{"compound": "the reaction HCOOH* → COOH* + H* on Mo(321) precovered with 1.2 C6H6 per nm²", "system": "1.67 nm² cell", "method": "RPBE//rev-vdW-DF2", "remark": "the clean surface's cell may differ in width", "coverage-induced shift of the transition-state energy from its clean-surface value, both relative to the gas phase [eV]": -0.02}
{"compound": "C on N's site with added H near the interface of Al2O3 on GaN(0001)", "system": "depth 4.1 Å in the GaN, Ga-polar (0001) face against Al2O3, interface 1", "method": "DFT-HSE06", "remark": "one site in one model", "total spin moment in charge state +1 [Bohr magnetons]": 1, "max. Hirshfeld spin per atom (C, q = +1) [Bohr magnetons]": 0.43}
{"compound": "fluorine substituting for selenium in a free-standing black-phosphorus-like puckered GeSe monolayer", "method": "rev-vdW-DF2", "remark": "the same atoms are lower as another defect; an unsure charge correction; such values missed their lab check", "(2-/-) defect level above the top of the valence band [eV]": 1.54, "(2-/-) defect level below the bottom of the conduction band [eV]": -0.35, "ε(-1/-2) vs. vacuum [eV]": -3.17}
{"compound": "hafnon (HfSiO4)", "system": "P_Si-Ti_Hf pair, charge 0, spin 1/2, about C2v symmetry, nucleus: O with 1 Si at 1.63 Å, 1 Ti at 2.09 Å and 1 Hf at 2.21 Å, 2.09 Å from the atom with the most spin, mean of 2 alike", "method": "DD-PBE0 on HSE06 geometries", "a_iso(¹⁷O) [MHz]": 5.36, "A_dip(¹⁷O) (A∥ = A_iso + 2A_dip) [MHz]": -1.24, "Voronoi atomic spin population ρ [electrons]": 0.014}
{"compound": "ZnGaInO4", "space_group": "P2/m, No. 10", "system": "Hf_In-Li_Zn pair, Ga and Zn ordered in rows, charge +1, spin 1/2, on the In site with 6 O at a mean 2.19 Å, about C1 symmetry, nucleus: O with 2 Ga at 1.97 Å and 1 Li at 2.14 Å, with the most spin", "method": "DFT-HSE06", "integrated p spin density inside the atomic PAW sphere [electrons]": 0.660}
{"compound": "OH-terminated α-Al2O3(0001) with 15.3 bridging OH nm⁻²", "system": "gain peak (mostly the bend of OH bonded to two Al and Ti; the higher in wavenumber of 2 such) in the infrared difference spectrum (after less before, reacting groups only, field normal to the surface, 20 cm-1 line width) of the step O-SiMe3* + TiCl4 → O-TiCl3* + SiMe3Cl (earlier: SiMe3(NMe2) binds at O-H and loses NMe2 as HNMe2), supercell cross-section 1.4 nm²", "method": "r2SCAN+rVV10", "remark": "such values missed their lab check in r2SCAN+rVV10; the product may have lower forms", "harmonic frequency [cm⁻¹]": 1140}
{"compound": "amorphous InZnO_x (In/Zn = 5/1)", "system": "In atom (neighbours O at 2.18, 2.20, 2.22, 2.26 and 2.32 Å; H at 1.78 Å; nearest metal In at 3.08 Å; 1.78 Å from the defect) at interstitial H (charge -1; as H on metal; nearest metals In at 1.8 Å, In at 2.3 Å, In at 2.5 Å, In at 3.1 Å and In at 3.1 Å)", "method": "HSE06 on r2SCAN geometries", "remark": "such values missed their lab check, which had only other elements; a learned potential made the glass; usually not the lowest form at this charge; includes a lasting rearrangement of the glass", "C_Q (e²qQ/h) of ¹¹⁵In [MHz]": -280, "ηQ": 0.71}
{"compound": "AlRh", "space_group": "Pm-3m, No. 221", "system": "W_Rh center, element-rich limits at μi = μi(pure element) or where a vacancy formation energy reaches zero, other compounds neglected", "method": "optB86b-vdW on r2SCAN geometries", "remark": "not checked against measurements", "dissolution energy of W from bulk W (Rh-rich) [eV]": 2.80, "dissolution energy of W from bulk W (Al-rich) [eV]": 1.07}